Computed values

At the r²SCAN level, Cu2PtGa in P21/m shows a free-carrier plasma frequency of 5.30 eV, a root mean square (RMS) electron velocity on the Fermi surface of 7.43 ×10⁵ m/s, a product of resistivity and mean free path of 14.1 ×10⁻¹⁶ Ω m², a minimum plasma energy ħω_p of 4.33 eV, a plasma frequency along the direction where it is highest of 5.88 eV and a ρλ product along the best axis of 12.3 ×10⁻¹⁶ Ω m². According to r²SCAN, rhombohedral La2Mg16Rh in R3m has a free-carrier plasma frequency of 2.68 eV, a root mean square (RMS) electron velocity on the Fermi surface of 3.51 ×10⁵ m/s, a product of resistivity and mean free path of 25.9 ×10⁻¹⁶ Ω m², a minimum plasma energy ħω_p of 2.29 eV, a plasma frequency along the direction where it is highest of 3.33 eV and a ρλ product along the best axis of 18.0 ×10⁻¹⁶ Ω m². At the r²SCAN+rVV10 level, orthorhombic BaRh2Bi2 in Fddd shows a free-carrier plasma frequency of 2.12 eV, a root mean square (RMS) electron velocity on the Fermi surface of 2.53 ×10⁵ m/s, a product of resistivity and mean free path of 30.5 ×10⁻¹⁶ Ω m², a minimum plasma energy ħω_p of 1.93 eV, a plasma frequency along the direction where it is highest of 2.39 eV and a ρλ product along the best axis of 22.7 ×10⁻¹⁶ Ω m². According to r²SCAN, orthorhombic Ba2SrGa2Sn2 in Immm has a free-carrier plasma frequency of 2.13 eV, a root mean square (RMS) electron velocity on the Fermi surface of 4.56 ×10⁵ m/s, a product of resistivity and mean free path of 50.9 ×10⁻¹⁶ Ω m², a minimum plasma energy ħω_p of 0.91 eV, a plasma frequency along the direction where it is highest of 2.91 eV and a ρλ product along the best axis of 28.1 ×10⁻¹⁶ Ω m². At the r²SCAN level, tetragonal Mn2Pd9In in P4/mmm shows a free-carrier plasma frequency of 4.28 eV, a root mean square (RMS) electron velocity on the Fermi surface of 3.74 ×10⁵ m/s, a product of resistivity and mean free path of 12.5 ×10⁻¹⁶ Ω m², a minimum plasma energy ħω_p of 3.63 eV, a plasma frequency along the direction where it is highest of 4.57 eV and a ρλ product along the best axis of 10.8 ×10⁻¹⁶ Ω m². According to r²SCAN, monoclinic La5Rh in C2/m has a free-carrier plasma frequency of 2.08 eV, a root mean square (RMS) electron velocity on the Fermi surface of 2.54 ×10⁵ m/s, a product of resistivity and mean free path of 31.5 ×10⁻¹⁶ Ω m², a minimum plasma energy ħω_p of 1.74 eV, a plasma frequency along the direction where it is highest of 2.34 eV and a ρλ product along the best axis of 25.4 ×10⁻¹⁶ Ω m². According to r²SCAN, Zr4RhGe in I422 has a free-carrier plasma frequency of 2.74 eV, a root mean square (RMS) electron velocity on the Fermi surface of 2.73 ×10⁵ m/s, a product of resistivity and mean free path of 20.1 ×10⁻¹⁶ Ω m², a minimum plasma energy ħω_p of 1.80 eV, a plasma frequency along the direction where it is highest of 4.02 eV and a ρλ product along the best axis of 10.6 ×10⁻¹⁶ Ω m². According to r²SCAN, hexagonal Zr6IrP2 in P-62m has a free-carrier plasma frequency of 3.13 eV, a root mean square (RMS) electron velocity on the Fermi surface of 2.76 ×10⁵ m/s, a product of resistivity and mean free path of 14.8 ×10⁻¹⁶ Ω m², a minimum plasma energy ħω_p of 2.50 eV, a plasma frequency along the direction where it is highest of 4.12 eV and a ρλ product along the best axis of 9.31 ×10⁻¹⁶ Ω m². At the r²SCAN level, Ni2Rh3Pt8 in P-1 shows a free-carrier plasma frequency of 4.18 eV, a root mean square (RMS) electron velocity on the Fermi surface of 2.80 ×10⁵ m/s, a product of resistivity and mean free path of 8.91 ×10⁻¹⁶ Ω m², a minimum plasma energy ħω_p of 3.82 eV, a plasma frequency along the direction where it is highest of 4.42 eV and a ρλ product along the best axis of 8.02 ×10⁻¹⁶ Ω m². At the r²SCAN level, tetragonal WNi9Si2 in P4/mmm shows a free-carrier plasma frequency of 2.70 eV, a root mean square (RMS) electron velocity on the Fermi surface of 2.07 ×10⁵ m/s, a product of resistivity and mean free path of 15.5 ×10⁻¹⁶ Ω m², a minimum plasma energy ħω_p of 1.57 eV, a plasma frequency along the direction where it is highest of 3.12 eV and a ρλ product along the best axis of 11.9 ×10⁻¹⁶ Ω m². At the r²SCAN level, rhombohedral Sc2Hf2Rh3 in R-3m shows a free-carrier plasma frequency of 4.08 eV, a root mean square (RMS) electron velocity on the Fermi surface of 5.76 ×10⁵ m/s, a product of resistivity and mean free path of 17.9 ×10⁻¹⁶ Ω m², a minimum plasma energy ħω_p of 3.27 eV, a plasma frequency along the direction where it is highest of 4.43 eV and a ρλ product along the best axis of 15.2 ×10⁻¹⁶ Ω m². At the r²SCAN level, orthorhombic Nb5Ru6Zn in Cmmm shows a free-carrier plasma frequency of 3.50 eV, a root mean square (RMS) electron velocity on the Fermi surface of 2.82 ×10⁵ m/s, a product of resistivity and mean free path of 12.9 ×10⁻¹⁶ Ω m², a minimum plasma energy ħω_p of 3.27 eV, a plasma frequency along the direction where it is highest of 3.79 eV and a ρλ product along the best axis of 11.4 ×10⁻¹⁶ Ω m². At the r²SCAN level, hexagonal CrMnP in P-62m shows a free-carrier plasma frequency of 2.10 eV, a root mean square (RMS) electron velocity on the Fermi surface of 2.67 ×10⁵ m/s, a product of resistivity and mean free path of 32.9 ×10⁻¹⁶ Ω m², a minimum plasma energy ħω_p of 1.83 eV, a plasma frequency along the direction where it is highest of 2.55 eV and a ρλ product along the best axis of 22.6 ×10⁻¹⁶ Ω m². At the r²SCAN level, Li2Pt3B in P4332 shows a free-carrier plasma frequency of 3.09 eV, a root mean square (RMS) electron velocity on the Fermi surface of 4.20 ×10⁵ m/s and a product of resistivity and mean free path of 23.5 ×10⁻¹⁶ Ω m². At the r²SCAN level, Mn3Pd12Te in P4/mmm shows a free-carrier plasma frequency of 3.48 eV, a root mean square (RMS) electron velocity on the Fermi surface of 3.26 ×10⁵ m/s, a product of resistivity and mean free path of 16.4 ×10⁻¹⁶ Ω m², a minimum plasma energy ħω_p of 2.76 eV, a plasma frequency along the direction where it is highest of 3.79 eV and a ρλ product along the best axis of 14.0 ×10⁻¹⁶ Ω m². According to r²SCAN, monoclinic Sc4Pd2In5 in P2/m has a free-carrier plasma frequency of 3.76 eV, a root mean square (RMS) electron velocity on the Fermi surface of 4.33 ×10⁵ m/s, a product of resistivity and mean free path of 17.2 ×10⁻¹⁶ Ω m², a minimum plasma energy ħω_p of 2.65 eV, a plasma frequency along the direction where it is highest of 4.96 eV and a ρλ product along the best axis of 10.6 ×10⁻¹⁶ Ω m².